| crystal | space group | system | functional | remark | result |
|---|---|---|---|---|---|
| orthorhombic AlGa3P2As2 | No. 35 | tellurium incorporated on the phosphorus sublattice (Te(P)), 1/8 substitution | r²SCAN | - | a 7.995 Å; b-axis length 7.918 Å; unit-cell edge length c 5.583 Å; mean dopant-site bond length (CN = 4) 2.692 Å; relative change in volume per atom 2.654 % |
| monoclinic Nb11AsTe4 | No. 8 | - | r²SCAN | - | a 10.30 Å; b-axis length 10.63 Å; unit-cell edge length c 7.443 Å |
| GaZn2CaSi | - | film, in (100) orientation,, film thickness ~8 Å, plane indexed on the ordered lattice | GGA-PBEsol | - | a 4.034 Å; b-axis length 11.01 Å; average nearest-neighbor distance 2.640 Å; distance between the outermost atomic planes 6.577 Å |
| orthorhombic GaAuSe2 | No. 33 | - | GGA-PBEsol | - | a 6.729 Å; b-axis length 8.518 Å; unit-cell edge length c 6.752 Å; density 7.287 g/cm^3; average nearest-neighbor distance 2.440 Å; minimum nearest-neighbour distance 2.434 Å |
| RuAg2O5 | I4mm | - | r2SCAN+D3(BJ) | - | a 6.011 Å; unit-cell edge length c 6.446 Å; density 5.658 g/cm^3; average nearest-neighbor distance 1.892 Å; Ag–neighbour distance averaged over the 4 closest atoms 2.160 Å |
| tetragonal CoTaZrSi2 | No. 119 | iron incorporated on the cobalt sublattice (Fe(Co)), 1/5 substitution | GGA-PBEsol | - | a 3.768 Å; unit-cell edge length c 10.94 Å; mean dopant-site bond length (CN = 8) 2.563 Å; relative change in volume per atom 0.064 % |
| tetragonal In9Mg2Sr | No. 123 | - | r²SCAN | doubtful: the k-mesh, or the interpolation on it, may be too coarse | a 4.757 Å; unit-cell edge length c 13.54 Å |
| orthorhombic AlBiAg2S4 | No. 31 | phosphorus incorporated on the sulfur sublattice (P(S)) (site 1 of 3), 12.5% P doping | r²SCAN | - | a 8.081 Å; b-axis length 7.294 Å; unit-cell edge length c 6.566 Å; mean dopant-site bond length (CN = 4) 2.457 Å; relative change in volume per atom 1.356 % |
| Li4SrBi2 | R-3m | - | HSE | - | a 4.794 Å; unit-cell edge length c 25.70 Å; density 5.194 g/cm^3; average nearest-neighbor distance 2.915 Å; minimum nearest-neighbour distance 2.784 Å |
| orthorhombic Al3Ti2Hf2 | No. 65 | - | r²SCAN | - | a 5.250 Å; b-axis length 9.086 Å; unit-cell edge length c 5.156 Å |
| wolframite-type NiMoO4 | P2/c | Ir substituting for Mo, 1 in 4 | r²SCAN | not the ground state | a 4.522 Å; b-axis length 5.609 Å; unit-cell edge length c 4.901 Å; mean dopant-site bond length (CN = 6) 1.944 Å; relative change in volume per atom -1.222 % |
| rhombohedral In3RhCa2 | No. 166 | titanium incorporated on the calcium sublattice (Ti(Ca)), 1/8 substitution | r²SCAN | - | a 5.892 Å; unit-cell edge length c 13.65 Å; mean dopant-site bond length (CN = 16) 3.385 Å; relative change in volume per atom -2.055 % |
| inverse spinel nickel ferrite | No. 74 | gold incorporated on the nickel sublattice (Au(Ni)), 1/4 substitution | r²SCAN | doubtful: two programs disagree under PBEsol | a 5.933 Å; relative change in volume per atom 2.989 % |
| Li5AuO4 | C2/m | S substituting for O, 1 in 16 | HSE | - | a 4.747 Å; b-axis length 9.624 Å; unit-cell edge length c 4.746 Å; mean dopant-site bond length (CN = 6) 2.276 Å; relative change in volume per atom 4.961 % |
| monoclinic Sn2ZrS2Se4 | No. 12 | - | HSE06+D3 | - | a 14.39 Å; b-axis length 3.742 Å; unit-cell edge length c 8.912 Å; density 5.102 g/cm^3; average nearest-neighbor distance 2.628 Å; cell angle beta (conventional cell) 106.1 ° |
| hexagonal GaScMg | No. 194 | - | r²SCAN | - | a 4.755 Å; unit-cell edge length c 5.876 Å; density 4.011 g/cm^3; average nearest-neighbor distance 2.810 Å; minimum nearest-neighbour distance 2.745 Å |